| Compound | Symmetry | Method | Mean atomic volume [Å3/atom] |
|---|---|---|---|
| monoclinic MgMn$_2$Zn$_3$S$_2$Se$_4$ | #8 | PBEsol | 22.5 |